Simulation summary

crystal  symmetry  case  functional  average electron effective mass [m_0]
Pb5HgS6  C2/m  +0.8% biaxial strain in the (001) plane  DFT-r2SCAN  0.22